DFT results

optB88-vdW on rev-vdW-DF2 geometries predicts that an ordered monolayer of the silanetriol C18H40O3Si (O-H* + R-Si(OH)3 → O-Si(OH)2R* + H2O, R = octadecyl) on β-Si3N4(0001) with surface densities of 6.0 nm⁻² for OH and 6.0 nm⁻² for NH (packing density 2 molecules/nm², 1 per supercell) (remark: not checked against measurements; the silanes aren't cross-linked) has a SAM formation energy per molecule vs the unfunctionalized surface and gas-phase precursor (negative if exothermic) of -2.74 eV.
optB88-vdW on rev-vdW-DF2 geometries predicts that an ordered monolayer of the thiol C10H5F17S (R-SH → RS* + ½ H2, R = 1H,1H,2H,2H-perfluorodecyl) on bare (110)-oriented molybdenum surface (packing density 2.86 molecules/nm², 1 per supercell) (remark: not checked against measurements) has a SAM formation energy per molecule vs the unfunctionalized surface and gas-phase precursor (negative if exothermic) of -3.58 eV.
optB88-vdW on rev-vdW-DF2 geometries predicts that an ordered monolayer of the amine C6H7N (R-NH2 → RNH2*, R = phenyl) on bare W(110) (4.72 molecules per nm², 2 per cell) (remark: not checked against measurements) has a SAM formation energy per molecule vs the unfunctionalized surface and gas-phase precursor (negative if exothermic) of -1.20 eV.
rev-vdW-DF2 gives an ordered monolayer of the thiol C11H24S (R-SH → RS* + ½ H2, R = undecyl) on bare (111)-oriented silver surface (packing density 5.56 molecules/nm², 2 per supercell) (remark: not checked against measurements; without the metal adatoms that real thiolates bind) a SAM formation energy per molecule vs the unfunctionalized surface and gas-phase precursor (negative if exothermic) of -1.53 eV and a monolayer formation energy per unit area from the uncoated surface and the gas (negative if favourable) of -8.5 eV/nm².
BEEF-vdW on rev-vdW-DF2 geometries gives an ordered monolayer of the sulfonic acid C12H26O3S (R-SO3H → RSO3* + ½ H2, R = dodecyl) on bare (111)-oriented copper surface (packing density 5.21 molecules/nm², 2 per supercell) (remark: not checked against measurements) a SAM formation energy per molecule vs the unfunctionalized surface and gas-phase precursor (negative if exothermic) of -1.13 eV and a φ (uncoated substrate) of 4.99 eV.
r²SCAN+rVV10 on rev-vdW-DF2 geometries gives an ordered monolayer of the thiol C8H18S (R-SH → RS* + H*, R = octyl, H* on a surface anion) on bare monoclinic HfO2(001) substrate (packing density 3.79 molecules/nm², 1 per supercell) (remark: not checked against measurements) a SAM formation energy per molecule vs the unfunctionalized surface and gas-phase precursor (negative if exothermic) of -2.41 eV.
r²SCAN+rVV10 on rev-vdW-DF2 geometries gives an ordered monolayer of the thiol C11H24OS (R-SH → RS* + ½ H2, R = 11-hydroxyundecyl) on bare (0001)-oriented cobalt surface (packing density 5.44 molecules/nm², 2 per supercell) (remark: not checked against measurements) a SAM formation energy per molecule vs the unfunctionalized surface and gas-phase precursor (negative if exothermic) of -2.70 eV and a φ (uncoated substrate) of 5.12 eV.
optB88-vdW on rev-vdW-DF2 geometries gives an ordered monolayer of the amine C8H19N (R-NH2 → RNH2*, R = octyl) on bare α-Al2O3(0001) (2.56 molecules per nm², 1 per cell) (remark: not checked against measurements) a SAM formation energy per molecule vs the unfunctionalized surface and gas-phase precursor (negative if exothermic) of -2.72 eV.